Simulation summary

crystal & symmetry & system & theory & remark & ε$_s$ & experimental value \\
\hline
CuInSiS4 & I-4 & on the lattice of CuInSiSe4 & r2SCAN meta-GGA & - & 10 & - \\
BaWSe4 & I41/amd & -2% biaxial strain in the (001) plane & DFT (PBEsol) & doubtful & 11 & - \\
Al$_2$TeSe$_4$ & I4/m, tetragonal & -1% axial strain in the [110] direction & r2SCAN meta-GGA & - & 17 & - \\
Mg$_2$CdZnTe$_4$ & P$\bar{4}$m2, tetragonal & biaxially strained by +2% in the (110) plane & r2SCAN meta-GGA & - & 9 & - \\
RbB$_2$NbO$_6$ & R$\bar{3}$, rhombohedral & - & r2SCAN+D3(BJ)-ATM & - & 11 & - \\
RaBi$_2$O$_6$ & P$\bar{3}$1m, trigonal & - & r2SCAN+D3(BJ) & - & 11 & - \\
TlPbTeBr & R3m & on the lattice of TlPbTeCl & DFT (PBEsol) & doubtful & 27 & - \\
SiO$_2$ & C222$_1$, orthorhombic & +1.2% shear, axes [100] and [010] & DFT (PBEsol) & - & 4 & unstrained SiO2 (amorphous, fused quartz): static permittivity 3.9 (at 1 MHz) \\